First-principles data

Formula & System & Theory & Remark & Result \\
\hline
O vacancy with added S near the interface of amorphous Al2O3 on β-Ga2O3(-201) & depth in a-Al2O3 = 1.1 Å, relative to interface 1 & r2SCAN & one site in one model; a metastable level in HSE06; the glass itself may hold the carrier; the same calculation in HSE06 missed its lab check & charge transition level (CTL) +1/0 with the β-Ga2O3 VBM set to zero 0.91 eV \\
C on O's site with added H near the interface of amorphous SiO2 on β-Ga2O3(-201) & 3.2 Å into β-Ga2O3 from interface 1 & HISS & one site in one model; a metastable level in HSE06; includes a wider rearrangement of the stack; the same calculation in HSE06 missed its lab check & charge transition level (CTL) +4/+3 with the β-Ga2O3 VBM set to zero 1.82 eV; charge transition level (CTL) +3/+2 with the β-Ga2O3 VBM set to zero 4.29 eV \\